Computed values

| formula | system | functional | remark | result |
|---|---|---|---|---|
| m-hafnium(IV) oxide | zirconium substitutional on hafnium adjacent to a lanthanum substitutional on hafnium, charge +1, spin 1, about C1 symmetry, nucleus: La with 7 O at 2.31 to 2.42 Å, part of the defect, 2.34 Å from the atom with the most spin | DD-PBE0 on HSE06 geometries | - | ∫(ρ↑ − ρ↓) dV over the atom's Voronoi cell 0.039 electrons |
| tin adatom on rhodium (110) | - | RPBE | the same calculation in r2SCAN+rVV10 missed its lab check on barriers | ΔE_hop, easy direction 0.370 eV; hopping diffusion barrier along the second easiest direction 1.092 eV; activation energy for adatom exchange with a surface atom 0.817 eV |
| reaction Rh(CH2CHCH2)(CO)2* → Rh(CH2CCH2)(CO)2* + H* on Si-terminated MnP-type RhSi(011) (axes b < a < c) precovered with 3.8 CH2CHCH2 per nm² | 1.58 nm² surface supercell | rev-vdW-DF2 | the layer has a lower arrangement that the search missed; the surface itself rearranges; the barrier may be too low, as DFT didn't follow the whole path | C–H distance in the transition state, breaking bond 1.72 angstrom; imaginary frequency of the transition state (magnitude, rigid slab) 778 1/cm; q_Bader(ads) at the TS -1.45 e; zero-point energy correction to the forward activation energy -0.18 eV |
| hydroxylated α-Al2O3(0001), with 15.3 bridging OH per nm² | gain peak (mostly the O-H stretch of weakly hydrogen-bonded OH bonded to two Al; the 3rd highest in wavenumber of 3 such) in the infrared difference spectrum (after less before, reacting groups only, field normal to the surface, 20 cm-1 line width) of the step Ru(dmbd)(CO)3 → Ru(dmbd)(CO)2* + CO (dmbd = 2,3-dimethylbutadiene), 1.4 nm² cell | r2SCAN+rVV10 | such values missed their lab check in r2SCAN+rVV10; the product may have lower forms | harmonic frequency 3714 1/cm |